Computed values

Task: estimate the PW6B95-D3(BJ)//ωB97X-D3(BJ) result for the gas-phase formation of Ti(SiH$_{3}$)F$_{3}$ and SiH$_{3}$F from TiF$_{4}$ and Si$_{2}$H$_{6}$ by silylation (remark: not checked against measurements).
Answer: enthalpy of activation at 298 K (singlet pathway, from separated reactants) 139.6 kJ mol⁻¹

Task: estimate the PBE0-D3(BJ)//ωB97X-D3(BJ) result for the gas-phase dissociative ionization e⁻ + Ir(CO)(NO) → Ir(NO)⁺ + CO + 2 e⁻ (remark: not checked against measurements; includes a large, rough spin-orbit shift).
Answer: minimum energy thermochemically required for the reaction at 0 K 10.90 eV